Computed values

We ran PBE on NiMoP2 [P63/mmc, no. 194] and found that its electronic DOS in a window of about ±0.2 eV centered on the Fermi energy is 0.281 states/eV per atom.

We ran PBE on LaPd2Ge2(100) surface [I4/mmm, no. 139] (t_film = 6.5 Å) and found that its electronic DOS in a window of about ±0.2 eV centered on the Fermi energy is 0.871 states/eV per atom.

We ran LDA on bismuth-I(11-20) surface (t_film = 11.5 Å) (remark: doubtful) and found that its electronic DOS in a window of about ±0.2 eV centered on the Fermi energy is 0.126 states/eV per atom.

When InAg3 [I4/mmm] is calculated with optB88-vdW, the electronic DOS in a window of about ±0.2 eV centered on the Fermi energy is 0.305 states/eV per atom and the Fermi velocity averaged over the Fermi surface is 11.99 10⁵ m/s.

We ran PBEsol on TaAsP(010) surface [C2/m, no. 12] (t_film = 5.0 Å) and found that its electronic DOS in a window of about ±0.2 eV centered on the Fermi energy is 0.689 states/eV per atom.

We ran rev-vdW-DF2 on a sheet of FeBi2Se4 [R-3m] (2 layers) and found that its electronic DOS in a window of about ±0.2 eV centered on the Fermi energy is 0.535 states/eV per atom, its electron spin polarization in an energy window around EF is -94.43 % and its maximum spin magnetic moment on a single atom is 3.275 μ_B.

When a (100) slab of Tl2PbSnTe4 (thickness ≈ 7 Å, indexed as {0001} in the underlying hexagonal cell) is calculated with PBE, the electronic DOS in a window of about ±0.2 eV centered on the Fermi energy is 0.698 states/eV per atom.

We ran PBEsol on Ta3Cu(111) surface [Pm-3m, no. 221] (t_film = 9.3 Å) and found that its electronic DOS in a window of about ±0.2 eV centered on the Fermi energy is 1.244 states/eV per atom.

When CoNiSi4(11-20) surface [R-3m, no. 166] (t_film = 3.8 Å) is calculated with PBEsol, the electronic DOS in a window of about ±0.2 eV centered on the Fermi energy is 0.495 states/eV per atom.

When the (100) surface of NaMnP [P4/nmm] (9.3 Å film) is calculated with PBEsol, the electronic DOS in a window of about ±0.2 eV centered on the Fermi energy is 0.526 states/eV per atom, the electron spin polarization in an energy window around EF is -40.85 % and the maximum spin magnetic moment on a single atom is 2.491 μ_B.

We ran r²SCAN on MoGeSi(100) surface [I4mm, no. 107] (t_film = 11.5 Å) and found that its electronic DOS in a window of about ±0.2 eV centered on the Fermi energy is 0.546 states/eV per atom.

We ran PBE+D4 on disilver fluoride(11-20) surface [P-3m1, no. 164] (t_film = 5.8 Å) and found that its electronic DOS in a window of about ±0.2 eV centered on the Fermi energy is 0.164 states/eV per atom.